Simulation summary

* amorphous SiO2 with 4.1 OH per nm², band of the O-H stretch of hydrogen-bonded OH bonded to Si (mixed with the O-H stretch of weakly hydrogen-bonded OH bonded to Si; the higher in wavenumber of 2 such; one mode per cell) at the reacting site before the step O-H* + O-Si(nPr)Cl2* → (O)2Si(nPr)Cl* + HCl (earlier: Si(nPr)Cl3 binds at O-H and loses Cl as HCl), 1.5 nm² cell: PBEsol (remark: not checked against measurements; one small patch, and a learned potential made the glass; rough, from few k-points) in-plane infrared intensity I<sub>x</sub> + I<sub>y</sub> per cell 420 km/mol